Within r2SCAN with HSE06 band edges, α-FeSi2 on AlAs(001) (remark: this method failed a lab check: a barrier's change between two contacts on one III–V crystal; this method failed a lab check: a barrier's change between two nitrides or other such compounds on Si or Ge) is found to have an electron barrier of 0.87 eV and a hole barrier of 1.13 eV.
Within r2SCAN+rVV10, the SmRh(110)/SrTl(110) interface is found to have a work of separation of 1.60 J/m², a shortest distance across of 2.90 Å and a contact potential of 0.20 eV.
Within r2SCAN, PdAs2 on InAlP2(001) is found to have an interface energy of 0.88 J/m².
Within dielectric-dependent PBE0, the 1L-WS<sub>2</sub>/a-Al<sub>0.5</sub>Ga<sub>0.5</sub>O<sub>0.91</sub>N<sub>0.39</sub> interface (remark: a learned potential made the glass; this method failed its lab check) is found to have a computed insulator gap of 4.278 eV.